DFT results

With r2SCAN+rVV10, we obtain for a surface W atom (bonded to 2 H and 10 W; 0.1 Å above the adsorbate-free surface's top heavy atom) beside intact adsorbed H2 on pristine tungsten (110) substrate (adsorption density 0.88 nm⁻²) (remark: partly dissociated, with a bond stretched by over 18%; at best metastable, as a reacted form is lower) a tungsten–hydrogen bond length of 1.86 Å, a length of the shortest tungsten–tungsten bond of 2.74 Å and a max. W-W bond distance of 3.17 Å.